When the etch step (*N)2(*NH)HfF + HF(g) → (*N)2HfF2···*NH2 (HF adding across the Hf-N back bond (to *NH); Hf in place of the reacting Si atom; the site also has a dative bond to *NH) on β-Si3N4(0001) with 6.0 NH2 and 6.0 NH per nm² (1.50 nm² cell) is calculated with transition-state theory on HSE06-D3(BJ)//r2SCAN+rVV10 with a ωB97M-V cluster correction (remark: r2SCAN+rVV10 missed its lab check on barriers), the common logarithm of the rate in s⁻¹ per empty site for crossing the barrier from the gas at 1 Torr and 250 °C is 3.0 and the common logarithm of the rate in s⁻¹ per empty site for crossing the barrier from the gas at 1 Torr and 600 °C is 3.1.

We ran transition-state theory on rev-vdW-DF2//r2SCAN+rVV10 on the reaction O-H* + SiH3Cl → O-SiH3* + HCl (first ligand exchange) on hydroxylated α-Al2O3(0001) surface with 15.3 nm⁻² of bridging OH (periodic cell with a 1.37 nm² cross section) (remark: r2SCAN+rVV10 missed its lab check on barriers) and found that its log_10 r for barrier crossing from the gas phase (r in s⁻¹ per unoccupied site, p = 1 Torr, T = 100 °C) is -3.1, its log_10 r for barrier crossing from the gas phase (r in s⁻¹ per unoccupied site, p = 1 Torr, T = 200 °C) is -2.2, its log_10 r for barrier crossing from the gas phase (r in s⁻¹ per unoccupied site, p = 1 Torr, T = 300 °C) is -1.5, its log_10 r for barrier crossing from the gas phase (r in s⁻¹ per unoccupied site, p = 1 Torr, T = 400 °C) is -1.1, its log10 k for the surface reaction of the adsorbed reactant (k in s⁻¹, 100 °C) is 2.9 and its log10 k for the surface reaction of the adsorbed reactant (k in s⁻¹, 200 °C) is 4.8.

We ran transition-state theory on ωB97M-V//r2SCAN+rVV10 on the reaction H2S(g) → SH* + H* (dissociative adsorption) at two atoms of one trimer (bare As and bare As) on (111)B-oriented GaAs with a clean 2×2 surface (1.66 nm² slab cell) (remark: r2SCAN+rVV10 missed its lab check on barriers) and found that its lg(r/s⁻¹) per free surface site, gas → TS, 1 Torr, 400 °C is -11.3, its lg(r/s⁻¹) per free surface site, gas → TS, 1 Torr, 550 °C is -8.7, its lg(r/s⁻¹) per free surface site, gas → TS, 1 Torr, 700 °C is -6.8 and its log10 k (s⁻¹) for barrier crossing from the adsorbed state, 400 °C is -4.4.

We ran transition-state theory on RPBE//r2SCAN+rVV10 on the etch step *TiF + HF(g) → *TiF-F + H (on 1 O) (HF splitting its H-F bond; once the site has reacted with 1 HF) on clean (110) facet of rutile-structured TiO2 (lateral cell area of 1.15 nm²) (remark: not checked against measurements; a higher saddle may lie on the way; sensitive to the slab's thickness) and found that its log10 of the pseudo-first-order rate constant in s⁻¹ per free site, from the gas at 1 Torr and 250 °C is -0.6, its log10 of the pseudo-first-order rate constant in s⁻¹ per free site, from the gas at 1 Torr and 600 °C is 0.7, its log10 k (k in s⁻¹) at 25 °C, starting from the adsorbed state is 4.4 and its log10 k (k in s⁻¹) at 250 °C, starting from the adsorbed state is 8.2.

When the reaction GeH4(g) → GeH3* + H* (dissociative adsorption; GeH3 goes to the In atom and H to the N atom) at two bonded surface atoms (bare In and bare N) on clean InN(10-10) (1.61 nm² cell) is calculated with transition-state theory on r2SCAN+rVV10 (remark: this method missed its lab check on barriers; the saddle may be that of another motion), the lg(r/s⁻¹) per free surface site, gas → TS, 1 Torr, 700 °C is 4.5, the base-10 logarithm of the rate constant (s⁻¹) at 400 °C, with an intermediate as the initial state is 2.7, the base-10 logarithm of the rate constant (s⁻¹) at 550 °C, with an intermediate as the initial state is 4.5 and the base-10 logarithm of the rate constant (s⁻¹) at 700 °C, with an intermediate as the initial state is 5.8.

We ran transition-state theory on RPBE//r2SCAN+rVV10 on the etch step (*Ge)2(*GeH)Si(OH) + H2O(g) → (*Ge)(*GeH)Si(OH)2 + *GeH (H2O breaking the Si-Ge back bond) on (100)-oriented Si0.5Ge0.5 with every surface dimer passivated as Si–OH and Ge–H, on alternate sides of the dimer row (cleavage of the 2.39 Å bond of the Si initially coordinated by O at 1.66 Å and Ge at 2.38, 2.39 and 2.46 Å, cell area 1.22 nm²) (remark: r2SCAN+rVV10 missed its lab check on barriers; one random arrangement of the alloy) and found that its common logarithm of the rate in s⁻¹ per empty site for crossing the barrier from the gas at 1 Torr and 25 °C is -21.6, its common logarithm of the rate in s⁻¹ per empty site for crossing the barrier from the gas at 1 Torr and 250 °C is -11.7, its common logarithm of the rate in s⁻¹ per empty site for crossing the barrier from the gas at 1 Torr and 600 °C is -6.4 and its log₁₀ of the surface reaction rate constant k (s⁻¹) from the adsorbed state at 25 °C is -13.6.

We ran transition-state theory on HSE06-D3(BJ)//r2SCAN+rVV10 with a ωB97M-V cluster correction on the etch step (*O)2SiF2 + SF4(g) → (*O)SiF3 + *OSF3 (SF4 breaking the Si-O back bond; once the site has reacted with 1 HF) on OH-terminated amorphous SiO2 (4.1 OH nm⁻²) (site: Si, initial bonds: F 1.57 Å, F 1.58 Å, O 1.59 Å, O 1.61 Å, bond broken: 1.61 Å, cell area: 1.45 nm²) (remark: r2SCAN+rVV10 missed its lab check on barriers; a higher saddle may lie on the way; a lower path may exist; one patch of a glass that a learned potential made; one site of one small amorphous model; the surface is metastable, as it has a lower form) and found that its common logarithm of the rate in s⁻¹ per empty site for crossing the barrier from the gas at 1 Torr and 25 °C is -3.5, its common logarithm of the rate in s⁻¹ per empty site for crossing the barrier from the gas at 1 Torr and 250 °C is -1.9, its common logarithm of the rate in s⁻¹ per empty site for crossing the barrier from the gas at 1 Torr and 600 °C is -0.8, its log₁₀ of the surface reaction rate constant k (s⁻¹) from the adsorbed state at 25 °C is -1.3, its log₁₀ of the surface reaction rate constant k (s⁻¹) from the adsorbed state at 250 °C is 4.0 and its log₁₀ of the surface reaction rate constant k (s⁻¹) from the adsorbed state at 600 °C is 6.9.

We ran transition-state theory on RPBE//r2SCAN+rVV10 on the reaction N-TiCl3* + N2H4 → N-TiCl2(NHNH2)* + HCl (co-reactant's ligand exchange; following N-H* + TiCl4 → N-TiCl3* + HCl; the grafted Ti is bonded to one N and two NH of the surface) on TiN(111), with a full layer of NH in the places of the next N (0.93 nm² cell) (remark: r2SCAN+rVV10 missed its lab check on barriers) and found that its lg(r/s⁻¹) per free surface site, gas → TS, 1 Torr, 200 °C is -8.5, its lg(r/s⁻¹) per free surface site, gas → TS, 1 Torr, 300 °C is -6.6, its lg(r/s⁻¹) per free surface site, gas → TS, 1 Torr, 400 °C is -5.3, its log10 k (s⁻¹) for barrier crossing from the adsorbed state, 100 °C is -4.2, its log10 k (s⁻¹) for barrier crossing from the adsorbed state, 200 °C is -0.5 and its log10 k (s⁻¹) for barrier crossing from the adsorbed state, 300 °C is 1.8.

When the reaction O-GaEt2* + H2O → O-GaEt(OH)* + C2H6 (co-reactant's ligand exchange; following O-H* + GaEt3 → O-GaEt2* + C2H6; the grafted Ga is bonded to one O and one OH of the surface) on bixbyite In2O3(111) ALD starting surface with 3.4 bridging hydroxyls (OH) per nm² (1.78 nm² slab cell) is calculated with transition-state theory on rev-vdW-DF2//r2SCAN+rVV10 (remark: r2SCAN+rVV10 missed its lab check on barriers; a higher saddle may lie on the way; the barrier may be largely the molecule's release from another site), the lg(r/s⁻¹) per free surface site, gas → TS, 1 Torr, 200 °C is -0.6, the lg(r/s⁻¹) per free surface site, gas → TS, 1 Torr, 300 °C is -0.2, the lg(r/s⁻¹) per free surface site, gas → TS, 1 Torr, 400 °C is 0.1, the log10 k (s⁻¹) for barrier crossing from the adsorbed state, 100 °C is -1.9, the log10 k (s⁻¹) for barrier crossing from the adsorbed state, 200 °C is 1.3 and the log10 k (s⁻¹) for barrier crossing from the adsorbed state, 300 °C is 3.3.

We ran transition-state theory on r2SCAN+rVV10 on the reaction PH3(g) → PH2* + H* (dissociative adsorption; PH2 goes to the Ga atom and H to the N atom) at two bonded surface atoms (bare Ga and bare N) on clean GaAs(110) surface (1.35 nm² slab cell) (remark: this method missed its lab check on barriers) and found that its lg(r/s⁻¹) per free surface site, gas → TS, 1 Torr, 400 °C is 1.4, its lg(r/s⁻¹) per free surface site, gas → TS, 1 Torr, 550 °C is 1.7, its lg(r/s⁻¹) per free surface site, gas → TS, 1 Torr, 700 °C is 1.9, its log10 k (s⁻¹) for barrier crossing from the adsorbed state, 400 °C is 5.9, its log10 k (s⁻¹) for barrier crossing from the adsorbed state, 550 °C is 7.1 and its log10 k (s⁻¹) for barrier crossing from the adsorbed state, 700 °C is 8.0.

When the reaction O-GaMe2* + H2O2 → O-GaMe(OMe)* + H2O (oxidant's insertion; following O-H* + GaMe3 → O-GaMe2* + CH4; the grafted Ga is bonded to one O and one OH of the surface) on hydroxylated (010) surface of β-Ga2O3 with terminal and bridging OH densities of 5.8 and 5.8 nm⁻², respectively (1.37 nm² slab cell) is calculated with transition-state theory on RPBE//r2SCAN+rVV10 (remark: not checked against measurements), the lg(r/s⁻¹) per free surface site, gas → TS, 1 Torr, 100 °C is -11.5, the lg(r/s⁻¹) per free surface site, gas → TS, 1 Torr, 200 °C is -8.9, the lg(r/s⁻¹) per free surface site, gas → TS, 1 Torr, 300 °C is -7.2, the lg(r/s⁻¹) per free surface site, gas → TS, 1 Torr, 400 °C is -6.0 and the log10 k (s⁻¹) for barrier crossing from the adsorbed state, 100 °C is -0.9.

We ran transition-state theory on HSE06-D3(BJ)//r2SCAN+rVV10 with a ωB97M-V cluster correction on the etch step (*Ge)Ge(OH)3 + HF(g) → *GeH + GeF(OH)3(g) (HF breaking the last Ge-Ge back bond) on Ge(111), with one H on each top Ge atom (1.25 nm² cell) (remark: r2SCAN+rVV10 missed its lab check on barriers) and found that its common logarithm of the rate in s⁻¹ per empty site for crossing the barrier from the gas at 1 Torr and 25 °C is -25.1, its common logarithm of the rate in s⁻¹ per empty site for crossing the barrier from the gas at 1 Torr and 250 °C is -13.5, its common logarithm of the rate in s⁻¹ per empty site for crossing the barrier from the gas at 1 Torr and 600 °C is -7.3, its log₁₀ of the surface reaction rate constant k (s⁻¹) from the adsorbed state at 25 °C is -22.8, its log₁₀ of the surface reaction rate constant k (s⁻¹) from the adsorbed state at 250 °C is -7.7 and its log₁₀ of the surface reaction rate constant k (s⁻¹) from the adsorbed state at 600 °C is 0.4.

When the reaction H2S(g) → SH* + H* (dissociative adsorption; SH goes to the Al atom and H to the Sb atom) at two bonded surface atoms (bare Al and bare Sb) on clean AlSb(110) surface (1.61 nm² slab cell) is calculated with transition-state theory on ωB97M-V//r2SCAN+rVV10 (remark: r2SCAN+rVV10 missed its lab check on barriers), the lg(r/s⁻¹) per free surface site, gas → TS, 1 Torr, 400 °C is 1.0, the lg(r/s⁻¹) per free surface site, gas → TS, 1 Torr, 550 °C is 1.3, the lg(r/s⁻¹) per free surface site, gas → TS, 1 Torr, 700 °C is 1.6, the log10 k (s⁻¹) for barrier crossing from the adsorbed state, 400 °C is 5.3, the log10 k (s⁻¹) for barrier crossing from the adsorbed state, 550 °C is 6.7 and the log10 k (s⁻¹) for barrier crossing from the adsorbed state, 700 °C is 7.7.

When the reaction O-ZrCl3* + H2O → O-ZrCl2(OH)* + HCl (co-reactant's ligand exchange; following O-H* + ZrCl4 → O-ZrCl3* + HCl; the grafted Zr is bonded to one O and one OH of the surface) on amorphous HfO2 with 6.7 OH per nm² (1.19 nm² cell) is calculated with transition-state theory on HSE06-D3(BJ)//r2SCAN+rVV10 (remark: r2SCAN+rVV10 missed its lab check on barriers; a higher saddle may lie on the way; one patch of a glass that a learned potential made; the barrier may be largely the molecule's release from another site; the products lie above the transition state; the saddle may be that of another motion), the log_10 r for barrier crossing from the gas phase (r in s⁻¹ per unoccupied site, p = 1 Torr, T = 200 °C) is 3.0, the log_10 r for barrier crossing from the gas phase (r in s⁻¹ per unoccupied site, p = 1 Torr, T = 300 °C) is 3.3, the log_10 r for barrier crossing from the gas phase (r in s⁻¹ per unoccupied site, p = 1 Torr, T = 400 °C) is 3.5, the log10 k for the surface reaction of the adsorbed reactant (k in s⁻¹, 100 °C) is 1.8, the log10 k for the surface reaction of the adsorbed reactant (k in s⁻¹, 200 °C) is 4.7 and the log10 k for the surface reaction of the adsorbed reactant (k in s⁻¹, 300 °C) is 6.6.

When the reaction PH3(g) → PH2* + H* (dissociative adsorption; PH2 goes to the In atom and H to the Sb atom) at two bonded surface atoms (bare In and bare Sb) on clean InSb(110) (1.80 nm² cell) is calculated with transition-state theory on rev-vdW-DF2//r2SCAN+rVV10 (remark: r2SCAN+rVV10 missed its lab check on barriers), the lg(r/s⁻¹) per free surface site, gas → TS, 1 Torr, 300 °C is -5.4, the lg(r/s⁻¹) per free surface site, gas → TS, 1 Torr, 400 °C is -4.2, the lg(r/s⁻¹) per free surface site, gas → TS, 1 Torr, 500 °C is -3.3, the log10 k (s⁻¹) for barrier crossing from the adsorbed state, 300 °C is 0.2, the log10 k (s⁻¹) for barrier crossing from the adsorbed state, 400 °C is 2.0 and the log10 k (s⁻¹) for barrier crossing from the adsorbed state, 500 °C is 3.3.

We ran transition-state theory on rev-vdW-DF2//r2SCAN+rVV10 on the etch step (*C)2(*CF)CF + F(g) → (*C)(*CF)CF2 + *C• (F• breaking the C-C back bond) on diamond(100)-2×1 with two F per surface dimer, one on each atom (lateral cell area of 1.01 nm²) (remark: r2SCAN+rVV10 missed its lab check on barriers; semilocal DFT tends to lower or remove radicals' barriers) and found that its log10 of the pseudo-first-order rate constant in s⁻¹ per free site, from the gas at 1 Torr and 25 °C is -36.2, its log10 of the pseudo-first-order rate constant in s⁻¹ per free site, from the gas at 1 Torr and 250 °C is -19.1, its log10 of the pseudo-first-order rate constant in s⁻¹ per free site, from the gas at 1 Torr and 600 °C is -10.0 and its log10 k (k in s⁻¹) at 25 °C, starting from the adsorbed state is -30.3.

We ran transition-state theory on r2SCAN+rVV10 on the reaction PH3(g) → PH2* + H* (dissociative adsorption; PH2 goes to the Ga atom and H to the N atom) at two bonded surface atoms (bare Ga and bare N) on clean GaN(11-20) surface (periodic cell with a 1.14 nm² cross section) (remark: this method missed its lab check on barriers) and found that its log_10 r for barrier crossing from the gas phase (r in s⁻¹ per unoccupied site, p = 1 Torr, T = 700 °C) is 2.1, its log_10 r for barrier crossing from the gas phase (r in s⁻¹ per unoccupied site, p = 1 Torr, T = 900 °C) is 2.3, its log_10 r for barrier crossing from the gas phase (r in s⁻¹ per unoccupied site, p = 1 Torr, T = 1100 °C) is 2.5, its log10 k for the surface reaction of the adsorbed reactant (k in s⁻¹, 700 °C) is 7.5, its log10 k for the surface reaction of the adsorbed reactant (k in s⁻¹, 900 °C) is 8.5 and its log10 k for the surface reaction of the adsorbed reactant (k in s⁻¹, 1100 °C) is 9.2.

We ran transition-state theory on rev-vdW-DF2//r2SCAN+rVV10 on the reaction In(CH3)3(g) → In(CH3)2* + CH3* (dissociative adsorption) at two neighbouring rebonded atoms at a step's foot (bare Si and bare Si) on otherwise H-terminated Si(001)-(2×1) with rebonded SB steps (4.73 nm² slab cell) (remark: r2SCAN+rVV10 missed its lab check on barriers; a barrierless path may exist; a lower path may exist) and found that its lg(r/s⁻¹) per free surface site, gas → TS, 1 Torr, 600 °C is 4.4, its lg(r/s⁻¹) per free surface site, gas → TS, 1 Torr, 800 °C is 3.9, its lg(r/s⁻¹) per free surface site, gas → TS, 1 Torr, 1000 °C is 3.7, its log10 k (s⁻¹) for barrier crossing from the adsorbed state, 400 °C is 10.6, its log10 k (s⁻¹) for barrier crossing from the adsorbed state, 600 °C is 11.1 and its log10 k (s⁻¹) for barrier crossing from the adsorbed state, 800 °C is 11.3.

We ran transition-state theory on r2SCAN+rVV10 on the etch step (*O)SiF3 + HCl(g) → *OH + SiClF3(g) (HCl breaking the last Si-O back bond; once the site has reacted with 2 HF; the site also has a dative bond to *NH2) on amorphous Si2N2O with 1.7 NH2, 3.4 OH and 3.4 NH per nm² (at the Si that starts bonded to F at 1.64, F at 1.64, F at 1.67, N at 1.75 and O at 1.77 Å, whose 1.77 Å bond breaks, 1.18 nm² cell) (remark: this method missed its lab check on barriers; a higher saddle may lie on the way; its edge-sharing tetrahedra may be unusually reactive; one patch of a glass that a learned potential made; one site of one small amorphous model; the reference surface relaxed to a lower form; the surface is metastable, as it has a lower form) and found that its common logarithm of the rate in s⁻¹ per empty site for crossing the barrier from the gas at 1 Torr and 25 °C is -35.5, its common logarithm of the rate in s⁻¹ per empty site for crossing the barrier from the gas at 1 Torr and 250 °C is -19.3 and its common logarithm of the rate in s⁻¹ per empty site for crossing the barrier from the gas at 1 Torr and 600 °C is -10.6.

When the reaction Ga(CH3)3(g) → Ga(CH3)2* + CH3* (dissociative adsorption; Ga(CH3)2 goes to the P atom and CH3 to the In atom) at two bonded surface atoms (bare In and bare P) on adsorbate-free InP(111)A in its (2×2) phase (1.80 nm² slab cell) is calculated with transition-state theory on RPBE//r2SCAN+rVV10 (remark: r2SCAN+rVV10 missed its lab check on barriers), the lg(r/s⁻¹) per free surface site, gas → TS, 1 Torr, 400 °C is -4.9, the lg(r/s⁻¹) per free surface site, gas → TS, 1 Torr, 550 °C is -4.1 and the lg(r/s⁻¹) per free surface site, gas → TS, 1 Torr, 700 °C is -3.5.

When the reaction PH3(g) → PH2* + H* (dissociative adsorption; PH2 goes to the Ga atom and H to the Sb atom) at two bonded surface atoms (bare Ga and bare Sb) on clean GaAs(110) surface (1.35 nm² slab cell) is calculated with transition-state theory on HSE06-D3(BJ)//r2SCAN+rVV10 (remark: r2SCAN+rVV10 missed its lab check on barriers), the lg(r/s⁻¹) per free surface site, gas → TS, 1 Torr, 400 °C is -1.7, the lg(r/s⁻¹) per free surface site, gas → TS, 1 Torr, 550 °C is -0.8, the lg(r/s⁻¹) per free surface site, gas → TS, 1 Torr, 700 °C is -0.2, the log10 k (s⁻¹) for barrier crossing from the adsorbed state, 400 °C is 1.9, the log10 k (s⁻¹) for barrier crossing from the adsorbed state, 550 °C is 3.9 and the log10 k (s⁻¹) for barrier crossing from the adsorbed state, 700 °C is 5.3.

We ran transition-state theory on rev-vdW-DF2//r2SCAN+rVV10 on the etch step CH2F2(g) → CH2F (on 1 O and 1 Ti) + F (on 1 Ti) (CH2F2 breaking its C-F bond) on SrTiO3(001) (tetragonal phase, TiO2 termination, no adsorbates) (lateral cell area of 1.21 nm²) (remark: not checked against measurements) and found that its log10 of the pseudo-first-order rate constant in s⁻¹ per free site, from the gas at 1 Torr and 25 °C is -11.1, its log10 of the pseudo-first-order rate constant in s⁻¹ per free site, from the gas at 1 Torr and 250 °C is -5.9, its log10 of the pseudo-first-order rate constant in s⁻¹ per free site, from the gas at 1 Torr and 600 °C is -2.9, its log10 k (k in s⁻¹) at 25 °C, starting from the adsorbed state is -7.1, its log10 k (k in s⁻¹) at 250 °C, starting from the adsorbed state is 1.3 and its log10 k (k in s⁻¹) at 600 °C, starting from the adsorbed state is 5.8.

When the reaction H2S(g) → SH* + H* (dissociative adsorption; SH goes to the Al atom and H to the As atom) at two bonded surface atoms (bare Al and bare As) on clean AlAs(110) surface (periodic cell with a 1.36 nm² cross section) is calculated with transition-state theory on rev-vdW-DF2//r2SCAN+rVV10 (remark: r2SCAN+rVV10 missed its lab check on barriers), the log_10 r for barrier crossing from the gas phase (r in s⁻¹ per unoccupied site, p = 1 Torr, T = 400 °C) is 3.5, the log_10 r for barrier crossing from the gas phase (r in s⁻¹ per unoccupied site, p = 1 Torr, T = 550 °C) is 3.4, the log_10 r for barrier crossing from the gas phase (r in s⁻¹ per unoccupied site, p = 1 Torr, T = 700 °C) is 3.3, the log10 k for the surface reaction of the adsorbed reactant (k in s⁻¹, 400 °C) is 7.3, the log10 k for the surface reaction of the adsorbed reactant (k in s⁻¹, 550 °C) is 8.4 and the log10 k for the surface reaction of the adsorbed reactant (k in s⁻¹, 700 °C) is 9.2.

When the reaction O-Sn(iPr)(NMe2)2* + H2O → O-Sn(iPr)(NMe2)(OH)* + HNMe2 (co-reactant's ligand exchange; following O-H* + Sn(iPr)(NMe2)3 → O-Sn(iPr)(NMe2)2* + HNMe2; the grafted Sn is bonded to one O and one OH of the surface) on hydroxylated wurtzite ZnO(0001) with 5.6 bridging OH/nm² (1.08 nm² slab cell) is calculated with transition-state theory on HSE06-D3(BJ)//r2SCAN+rVV10 (remark: r2SCAN+rVV10 missed its lab check on barriers; a higher saddle may lie on the way; a lower path may exist; the barrier may be largely the molecule's release from another site; the polar slab has an unscreened field), the lg(r/s⁻¹) per free surface site, gas → TS, 1 Torr, 300 °C is 1.5, the lg(r/s⁻¹) per free surface site, gas → TS, 1 Torr, 400 °C is 1.6, the log10 k (s⁻¹) for barrier crossing from the adsorbed state, 100 °C is -2.0, the log10 k (s⁻¹) for barrier crossing from the adsorbed state, 200 °C is 1.3, the log10 k (s⁻¹) for barrier crossing from the adsorbed state, 300 °C is 3.4 and the log10 k (s⁻¹) for barrier crossing from the adsorbed state, 400 °C is 5.0.

When the reaction AsH3(g) → AsH2* + H* (dissociative adsorption; AsH2 goes to the Ga atom and H to the P atom) at two bonded surface atoms (bare Ga and bare P) on clean GaAs(110) surface (1.35 nm² slab cell) is calculated with transition-state theory on ωB97M-V//r2SCAN+rVV10 (remark: r2SCAN+rVV10 missed its lab check on barriers; the saddle may be that of another motion), the lg(r/s⁻¹) per free surface site, gas → TS, 1 Torr, 400 °C is -1.6, the lg(r/s⁻¹) per free surface site, gas → TS, 1 Torr, 550 °C is -0.9, the lg(r/s⁻¹) per free surface site, gas → TS, 1 Torr, 700 °C is -0.4, the base-10 logarithm of the rate constant (s⁻¹) at 400 °C, with an intermediate as the initial state is 3.7, the base-10 logarithm of the rate constant (s⁻¹) at 550 °C, with an intermediate as the initial state is 5.2 and the base-10 logarithm of the rate constant (s⁻¹) at 700 °C, with an intermediate as the initial state is 6.3.

When the etch step CF4(g) → CF3 (on 1 Au) + F (on 3 Au) (CF4 breaking its C-F bond) on clean Au(111) surface (lateral cell area of 1.16 nm²) is calculated with transition-state theory on rev-vdW-DF2//r2SCAN+rVV10 (remark: not checked against measurements), the log10 of the pseudo-first-order rate constant in s⁻¹ per free site, from the gas at 1 Torr and 25 °C is -38.0, the log10 of the pseudo-first-order rate constant in s⁻¹ per free site, from the gas at 1 Torr and 250 °C is -19.6, the log10 of the pseudo-first-order rate constant in s⁻¹ per free site, from the gas at 1 Torr and 600 °C is -9.5 and the log10 k (k in s⁻¹) at 25 °C, starting from the adsorbed state is -29.9.

When the ligand transfer F* + B(CH3)3 → CH3* + BF(CH3)2, which hands CH3 to the added Al atom (originally bonded to 5 F) on α-AlF3(01-12) decorated with a single added AlF3 unit (lateral cell area of 1.92 nm²) is calculated with transition-state theory on r2SCAN+rVV10 (remark: this method missed its lab check on barriers; a higher saddle may lie on the way; the saddle covers only a later part of the step), the log10 of the pseudo-first-order rate constant in s⁻¹ per free site, from the gas at 1 Torr and 150 °C is -8.1, the log10 of the pseudo-first-order rate constant in s⁻¹ per free site, from the gas at 1 Torr and 250 °C is -6.3, the log10 of the pseudo-first-order rate constant in s⁻¹ per free site, from the gas at 1 Torr and 350 °C is -5.1, the log10 k (k in s⁻¹) at 150 °C, starting from the adsorbed state is -3.5, the log10 k (k in s⁻¹) at 250 °C, starting from the adsorbed state is -0.3 and the log10 k (k in s⁻¹) at 350 °C, starting from the adsorbed state is 1.9.

When the etch step CH3Cl(g) → CH3 (on 1 Al) + Cl (on 1 Al) (CH3Cl breaking its C-Cl bond) on clean Al(111) surface (lateral cell area of 1.10 nm²) is calculated with transition-state theory on RPBE//r2SCAN+rVV10 (remark: not checked against measurements), the log10 of the pseudo-first-order rate constant in s⁻¹ per free site, from the gas at 1 Torr and 25 °C is -9.3, the log10 of the pseudo-first-order rate constant in s⁻¹ per free site, from the gas at 1 Torr and 250 °C is -3.6 and the log10 of the pseudo-first-order rate constant in s⁻¹ per free site, from the gas at 1 Torr and 600 °C is -0.3.

We ran transition-state theory on r2SCAN+rVV10 on the reaction GaCl3(g) → GaCl2* + Cl* (dissociative adsorption; GaCl2 goes to the Al atom and Cl to the N atom) at two bonded surface atoms (bare Al and bare N) on clean AlN(11-20) (1.07 nm² cell) (remark: this method missed its lab check on barriers) and found that its log_10 r for barrier crossing from the gas phase (r in s⁻¹ per unoccupied site, p = 1 Torr, T = 1350 °C) is 3.1, its log_10 r for barrier crossing from the gas phase (r in s⁻¹ per unoccupied site, p = 1 Torr, T = 1600 °C) is 3.0, its log10 k for the surface reaction of the adsorbed reactant (k in s⁻¹, 1100 °C) is 2.6, its log10 k for the surface reaction of the adsorbed reactant (k in s⁻¹, 1350 °C) is 4.3 and its log10 k for the surface reaction of the adsorbed reactant (k in s⁻¹, 1600 °C) is 5.6.

When the etch step F2(g) → F (on 1 O) + F (on 1 W) (F2 breaking its F-F bond) on clean m-WO3(001) (lateral cell area of 1.08 nm²) is calculated with transition-state theory on ωB97M-V//r2SCAN+rVV10 (remark: not checked against measurements; a lower path may exist), the log10 of the pseudo-first-order rate constant in s⁻¹ per free site, from the gas at 1 Torr and 25 °C is -8.9, the log10 of the pseudo-first-order rate constant in s⁻¹ per free site, from the gas at 1 Torr and 250 °C is -4.3, the log10 of the pseudo-first-order rate constant in s⁻¹ per free site, from the gas at 1 Torr and 600 °C is -1.7, the log10 k (k in s⁻¹) at 25 °C, starting from the adsorbed state is -2.0 and the log10 k (k in s⁻¹) at 250 °C, starting from the adsorbed state is 3.7.

When the reaction Ge2H6(g) → Ge2H5* + H* (dissociative adsorption; Ge2H5 goes to the Sn atom and H to the Ge atom) at neighbouring atoms of two dimers in one row (bare Ge and bare Sn) on clean (001) surface of germanium with 2×1 periodicity (2.56 nm² slab cell) is calculated with transition-state theory on rev-vdW-DF2//r2SCAN+rVV10 (remark: r2SCAN+rVV10 missed its lab check on barriers), the lg(r/s⁻¹) per free surface site, gas → TS, 1 Torr, 300 °C is 0.7, the lg(r/s⁻¹) per free surface site, gas → TS, 1 Torr, 400 °C is 0.9, the lg(r/s⁻¹) per free surface site, gas → TS, 1 Torr, 500 °C is 1.0, the log10 k (s⁻¹) for barrier crossing from the adsorbed state, 300 °C is 8.0, the log10 k (s⁻¹) for barrier crossing from the adsorbed state, 400 °C is 8.6 and the log10 k (s⁻¹) for barrier crossing from the adsorbed state, 500 °C is 9.1.

We ran transition-state theory on HSE06-D3(BJ)//r2SCAN+rVV10 on the reaction Si2H6(g) → SiH3* + SiH3* (dissociative adsorption; SiH3 goes to the Sb atom and SiH3 to the Ga atom) at two bonded surface atoms (bare Ga and bare Sb) on clean GaSb(110) surface (1.58 nm² slab cell) (remark: r2SCAN+rVV10 missed its lab check on barriers) and found that its lg(r/s⁻¹) per free surface site, gas → TS, 1 Torr, 400 °C is -3.9, its lg(r/s⁻¹) per free surface site, gas → TS, 1 Torr, 550 °C is -2.8, its lg(r/s⁻¹) per free surface site, gas → TS, 1 Torr, 700 °C is -2.0, its log10 k (s⁻¹) for barrier crossing from the adsorbed state, 400 °C is 1.1, its log10 k (s⁻¹) for barrier crossing from the adsorbed state, 550 °C is 3.2 and its log10 k (s⁻¹) for barrier crossing from the adsorbed state, 700 °C is 4.6.